Simulation summary

formula, symmetry, case, method, remark, top zone-centre optical mode [1/cm]
Br3 Cs1 In1, Imm2, -4.5% biaxial strain in the (001) plane, r²SCAN, without LO-TO splitting, 237